At the DFT (r2SCAN) level, SrRh<sub>2</sub>InSi (space group No. 129) shows a DOS at E<sub>F</sub> of 0.39 per eV per atom.
At the DFT (r2SCAN) level, Pd<sub>2</sub>ZnAl<sub>6</sub> (space group No. 12) shows a DOS at E<sub>F</sub> of 0.26 per eV per atom.
According to DFT (r2SCAN), Y<sub>4</sub>GeAs<sub>2</sub> (space group No. 122) has a DOS at E<sub>F</sub> of 0.55 per eV per atom.
At the DFT (r2SCAN) level, Ba2ScPd4Sn3 (space group P-4m2) shows a DOS at E<sub>F</sub> of 0.53 per eV per atom.